When BaMnRuAs2 [I-4m2, No. 119] is calculated with r2SCAN, the barium 5d density of states at the Fermi energy per eV per barium atom is 0.36, the manganese 3d density of states at the Fermi energy per eV per manganese atom is 0.45, the ruthenium 4d density of states at the Fermi energy per eV per ruthenium atom is 0.90, the arsenic 4s density of states at the Fermi energy per eV per arsenic atom is 0.023 and the arsenic 4p density of states at the Fermi energy per eV per arsenic atom is 0.27.